Ca2GaAlO5 (No. 46) / DFT-r2SCAN / hydrostatic piezoelectric charge coefficient: 1.7 pC/N / minimum principal piezoelectric strain coefficient for a field along the polar axis: -2.9 pC/N / maximum shear-mode piezoelectric charge coefficient: 6.4 pC/N / k²_max (thickness-shear mode): 2.2 %
Rb2NaIn3Te6 (No. 69) / r2SCAN+rVV10 / mass density: 5.27 g cm⁻³ / ΔE vs. competing phases: 5 meV atom⁻¹ / cohesion energy: 2.98 eV/atom
CuAu3Ga2Al2Te8 (P2) / DFT-HSE06 / calculated E_gap: 0.92 eV
MgVO2 (No. 123) / r2SCAN+U / average volume per atom: 9.8 Å³/atom
Zn2SiO4-I / DFT-r2SCAN / B0: 138 GPa
MgIn4Se7 (No. 4) / HSEsol / average volume per atom: 28.3 Å³/atom
Cu2HgSiSe4 (No. 121) / DFT-r2SCAN / average volume per atom: 22.5 Å³/atom
cubic ZnIn2S4, temperature: 300, grain: 20 / Boltzmann equation in r2SCAN+rVV10 / directionally averaged lattice thermal conductivity κL at room temperature from the r2SCAN phonon BTE: 7.24 W m⁻¹ K⁻¹ / worst-direction phonon thermal conductivity kph at room temperature (Boltzmann transport, r2SCAN): 7.24 W m⁻¹ K⁻¹ / max-to-min anisotropy ratio of the phonon thermal conductivity at room temperature from r²SCAN BTE calculations: 1.00 / r2SCAN Boltzmann-equation mean phonon linewidth relative to frequency at room temperature: 2.39 % / off-diagonal fraction κOD/κL at room temperature (BTE, r2SCAN): 4.97 % / orientationally averaged lattice contribution to the thermal conductivity for a crystallite size of 20 nm at room temperature (vdW-corrected r2SCAN): 1.71 W m⁻¹ K⁻¹
LiZnTiWO6 (No. 146) / r2SCAN+rVV10 / average volume per atom: 10.2 Å³/atom
monoclinic MoO2 (P21/c), (10-2) surface / DFT-r2SCAN / surface energy σ: 1.77 J/m^2
SnTe3 (No. 123) / r2SCAN+rVV10, from the Fermi surface / directionally averaged Drude plasma energy: 7.98 eV
Ca2NiCoN2 (No. 136) / DFT-r2SCAN / calculated E_gap: 0.00 eV